First-principles data

compound	symmetry	system	theory	surface energy [J/m2]
CuMgP	Pnma	(210) slab, terminated by P over Mg	r²SCAN	0.8